## LiIn2PaSe4 in P2/m
r2SCAN+rVV10 results
energy of formation: -1.0 eV per atom

## CaDyF6Na in P3
DFT-r2SCAN results
energy of formation: -4.1 eV per atom

## C12H28Br12Cu6N4Pb in R-3
r2SCAN+rVV10 results
energy of formation: -0.3 eV per atom

## Rh4ScZn3 in R-3m
DFT-r2SCAN results
energy of formation: -0.6 eV per atom